gaseous TeH, name: tellurium monohydride
functional: ωB97X-D3(BJ)
Te–H separation: 1.652 Å

CO2 adsorbate on the Al/Rh-terminated RhAl(110) facet
functional: rev-vdW-DF2
remark: this method missed its lab check on binding energies
free energy of adsorption with harmonic vibrational contributions at 200 °C and 10 Pa: 0.67 eV
free energy of adsorption with harmonic vibrational contributions at 300 °C and 10 Pa: 0.92 eV
free energy of adsorption with harmonic vibrational contributions at 400 °C and 10 Pa: 1.16 eV

gas-phase protolysis Cu(iPr-amd) + HCl → CuCl + HiPr-amd, HiPr-amd: N,N'-diisopropylacetamidine, iPr-amd: N,N'-diisopropylacetamidinate
functional: ωB97X-D3(BJ)
reaction entropy change ΔS at 298 K and a pressure of 1 bar: 15.7 J/(mol K)
ΣZPE(products) − ΣZPE(reactants): 15.3 kJ mol⁻¹

In2O3 (amorphous), In atom (bonded to 6 O; to 5 O without the defect; 3.00 Å from the defect) at interstitial H (charge -1; as a hydroxyl; nearest metals In at 2.7 Å, In at 2.7 Å, In at 2.8 Å, In at 3.0 Å and In at 3.1 Å)
functional: HSE06 on r2SCAN geometries
remark: such values missed their lab check, which had only other elements; a learned potential made the glass; it may ionize in a larger cell; metals trap two of the electrons, and in HSE06 such forms are almost never as stable as charge +1; the sign means little, as η is near 1
C_Q (e²qQ/h) of ¹¹⁵In: -247 MHz

isolated Pt adatom on H-covered Ru(0001) (1 ML H, fcc sites)
functional: rev-vdW-DF2
remark: the same calculation in r2SCAN+rVV10 missed its lab check on metal adatoms; the adatom is metastable, as it's lower once it enters or rearranges the surface
adatom adsorption energy, E_ads = E(slab+atom) − E(slab) − E(atom): -4.213 eV

an O vacancy near the interface of Al2O3 on GaN(0001), 4.8 Å into the amorphous Al2O3 from interface 1, the Ga face, (0001), of GaN against Al2O3, total charge 0, reaction: the O vacancy + H2 → 2 H on its cations
functional: r2SCAN+rVV10
remark: one path at one site in one model; not checked against measurements
relative energy of the initial state (zero: separated neutral site and H2 gas molecule): 0.97 eV
apparent activation energy relative to the separated neutral site and gas-phase H2: 1.96 eV
relative energy of the final state (zero: separated neutral site and H2 gas molecule): -0.15 eV

amorphous InGaZnO4, O atom (bonded to 2 Ga and 2 Zn at 1.83 to 2.38 Å), defect-free, quenched sample 6
functional: LAK on r2SCAN geometries
remark: such values missed their lab check; a learned potential made the glass
C_Q (e²qQ/h) of ¹⁷O: -4.06 MHz

reaction Ni(CH2CHCH2)(Cp)* → Ni(Cp)* + CH2CHCH2* on Ni/Si-terminated NiSi(111) precovered with 2.6 Si per nm², supercell area of 1.16 nm²
functional: harmonic transition-state theory on optB88-vdW//rev-vdW-DF2
remark: the same calculation in rev-vdW-DF2 missed its lab check on clean surfaces' barriers; may be too fast, as any rise to the separated fragments isn't counted
decadic logarithm of the forward rate coefficient in s⁻¹ at 200 °C: 10.1
decadic logarithm of the forward rate coefficient in s⁻¹ at 300 °C: 10.7
decadic logarithm of the forward rate coefficient in s⁻¹ at 400 °C: 11.1
log10 of the reactive sticking coefficient at 300 °C: 0.0

β-Si3N4(0001) slab carrying 6.0 OH and 6.0 NH surface groups per nm², reaction N-H* + Hf(OiPr)4 → N-Hf(OiPr)3* + iPrOH (Hf(OiPr)4 = tetraisopropoxohafnium), surface cell area 1.50 nm²
functional: HSE06-D3(BJ)//r2SCAN+rVV10
remark: not checked against measurements; the slab has a lower form
reaction energy from the separated reactants to the adsorbed products: -0.97 eV
reaction energy including product desorption, relative to the separated reactants: -0.55 eV
energy of the separated products relative to the separated reactants, with surface annealing: -0.70 eV
reaction energy for desorption of the gaseous product: 0.43 eV

diamond cubic Si (Fd-3m), V_Si-F_i complex, charge -1, spin 1, about C3v symmetry, nucleus: Si with 4 Si at 2.36 to 2.37 Å, 2.36 Å from the atom with the most spin, mean of 6 alike
functional: HSE
remark: rough, as it's sensitive to the k-mesh; the isotropic part lacks core polarization
²⁹Si isotropic hyperfine coupling constant: -5.23 MHz
silicon-29 dipolar hyperfine coupling constant (A∥ − A_iso)/2: -1.67 MHz

gaseous Ir(OAc)3, name: tris(acetato)iridium
functional: ωB97M-V//ωB97X-D3(BJ)
remark: not checked against measurements
ionization energy without geometry relaxation: 8.21 eV
adiabatic IE: 8.01 eV
adiabatic electron affinity: 1.35 eV
vertical detachment energy of the anion: 3.11 eV

WF6 on hydroxylated α-Al2O3(0001) with 15.3 bridging OH per nm², associative (non-dissociative) adsorption at 0.73 nm⁻²
functional: r2SCAN+rVV10
remark: not checked against measurements; a bond of the surface opens
Ead (negative values indicate attraction to the surface): -0.89 eV